Ti2WNi (P4/mmm) by LAK (remark: doubtful: it includes the strain energy of another functional's geometry) -> formation energy -0.11 eV per atom